TaAl₂ (Pnma, orthorhombic) by PET-OMat-S (machine-learned potential) -> ΔE relative to P6422 -181.8 meV atom⁻¹